- ligand exchange [VO2(H3PO4)(H2O)3]⁺ + H3PO4 → [VO(H2PO4)(H3PO4)(OH)(H2O)2]⁺ + H2O in water, ligand, in any protonation state: phosphate: PBE0-D3(BJ)/SMD//B3LYP-D4 with no outer waters (remark: not checked against measurements, and ωB97M-V/SMD's mean absolute error on binding constants is 9.3 log units) log10(K_eq) at T = 25 °C 5.7
- [ReO3(OH)(H2O)](aq) + C2H5NO2(aq) = [ReO3(C2H4NO2)(H2O)](aq) + H2O, ligand, in any protonation state: glycinate: DLPNO-CCSD(T)/CBS//B3LYP-D4 plus ωB97M-V/SMD solvation with no outer waters (remark: not checked against measurements, and ωB97M-V/SMD's mean absolute error on binding constants is 9.3 log units) log10(K_eq) at T = 25 °C 5.1